- HfOs on F-terminated diamond(001): r²SCAN interfacial energy γ -1.60 J m⁻²
- Pnnm PtO2(100) on I4/mmm Ca4Bi2O(001): r²SCAN+rVV10 work of separation W_sep 2.55 J m⁻², minimum interfacial distance 2.08 Å, interfacial dipole shift 3.05 eV